Simulation summary

## Mn substituting for Si at the coincidence interface of Si-terminated NiSi2(111) with O-terminated α-quartz SiO2(0001), substituting for Si 2.0 Å from the interface plane, one solute atom per 0.88 nm², matched at 7:4 surface cells, rotated by 19.1°, SiO2 strained by 2.4% and 2.4%
DFT (r2SCAN) results
remark: not checked against measurements; an idealized interface, with no sites tried inside the SiO2; the partner has distorted
segregation energy from substitutional solution in the NiSi2 bulk (negative when the solute is bound): 0.87 eV